Computed values

Compound & Symmetry & System & Method & Result \\
\hline
A15 V$_3$Ni & - & Sb$_{Ni}$, Sb doping level: 12.5% & DFT-PBEsol & DOS near E$_F$ (about ±0.4 eV) 1.282 states/eV per atom \\
sodium nickel oxide & P2$_1$/c, #14 & (110) face, 11.7 Å thick film & DFT-HSE06 & calculated energy gap 1.70 eV \\